DFT results

| Compound | Symmetry | System | Theory | Remark | Result |
|---|---|---|---|---|---|
| KErO₂ | R-3m, rhombohedral | erbium self-interstitial | r2SCAN with HSE06 band edges | further charges may be stable; 4f levels left out | transition level above valence band (+3/+2) 4.24 eV; transition level below conduction band (+3/+2) 1.40 eV; transition level above valence band (+2/+1) 4.70 eV; transition level below conduction band (+2/+1) 0.94 eV |
| Na₈Ga₂O₇ | P2₁/c, monoclinic | sodium antisite on the gallium site, site 4e at 0.19 0.72 0.15 | r2SCAN with HSE06 band edges | further charges may be stable | transition level above valence band (0/-1) 1.40 eV; transition level below conduction band (0/-1) 2.58 eV; transition level above valence band (-1/-2) 2.35 eV; transition level below conduction band (-1/-2) 1.63 eV |
| tausonite (strontium titanium trioxide) | - | nickel-on-strontium substitution | r2SCAN with HSE06 band edges | The perfect crystal gains by a distortion that a defect or a carrier set off in another calculation, so it is probably unstable at 0 K, and these numbers are for the undistorted form | transition level above valence band (+2/+1) 0.65 eV; transition level below conduction band (+2/+1) 2.69 eV; transition level above valence band (+1/0) 1.60 eV; transition level below conduction band (+1/0) 1.74 eV; transition level above valence band (0/-1) 2.83 eV; transition level below conduction band (0/-1) 0.50 eV |
| Sc₂S₃ (discandium trisulfide) | Fddd, orthorhombic | zirconium-on-scandium substitution, site 16g at 0.12 0.12 0.04 | r2SCAN with HSE06 band edges | further charges may be stable | transition level above valence band (+1/0) 1.97 eV; transition level below conduction band (+1/0) 0.02 eV |
| hexagonal InGaO₃ | P6₃/mmc, hexagonal | hydrogen interstitial | DD-RSH-CAM | - | transition level above valence band (+1/0) 4.46 eV; transition level below conduction band (+1/0) 0.02 eV |
| sphalerite (zinc monosulfide) | - | chlorine–vacancy complex (Cl_{S}–V_{S}) | r2SCAN meta-GGA | the host may rearrange around Cl_S–v_S(0) | transition level above valence band (+1/0) 1.99 eV |
| RbNaS | P4/nmm, tetragonal | chlorine-on-sulfur substitution | r2SCAN+rVV10 with HSE06 band edges | further charges may be stable | transition level above valence band (+1/0) 3.39 eV; transition level below conduction band (+1/0) 0.08 eV |
| beta-TeO2 | Pbca | F on O's site, site 8c at 0.21 0.08 0.67 | r2SCAN+rVV10 with HSE06 band edges | - | transition level above valence band (+1/-1) 2.52 eV; transition level below conduction band (+1/-1) 0.77 eV |
| monoclinic zirconium(IV) oxide | - | gallium–titanium complex (Ga_{Zr}–Ti_{Zr}) | PBE0 | the host may rearrange around Ga_Zr–Ti_Zr(+1) | transition level above valence band (+1/0) 1.01 eV |
| Y₃ScO₆ | Cmc2₁, orthorhombic | zirconium-on-scandium substitution | r2SCAN with HSE06 band edges | - | transition level above valence band (+1/0) 4.44 eV; transition level below conduction band (+1/0) 0.96 eV |
| NaAgZnF4 | Imma | interstitial H | r2SCAN with HSE06 band edges | - | transition level above valence band (+1/0) 2.71 eV; transition level below conduction band (+1/0) 1.06 eV; transition level above valence band (0/-1) 2.85 eV; transition level below conduction band (0/-1) 0.92 eV |
| CuScS₂ | P3m1, trigonal | sulfur self-interstitial | HSE06 hybrid DFT | further charges may be stable | transition level above valence band (0/-2) 1.61 eV; transition level below conduction band (0/-2) 0.29 eV |